First-principles data

* Na6(XeO6)(O2) (P-1): r2SCAN meta-GGA calculated band gap 0.91 eV